Simulation summary

Formula  Space group  System  Method  Result
Pt4Pd3Al  Fmmm  -  DFT (r2SCAN)  average DOS within approximately ±0.4 eV of the Fermi level 0.918 states/eV per atom
tetragonal Fe$_{13}$Co$_2$Pt  P4/mmm, tetragonal  Ni-on-Fe substitution (site 4 of 4), x_Ni = 3.85%  DFT (r2SCAN)  lattice parameter a 5.756 Å; c-axis length 5.760 Å; mean distance between the dopant and its 8 nearest neighbours 2.512 Å; volumetric strain based on volume per atom 0.176 %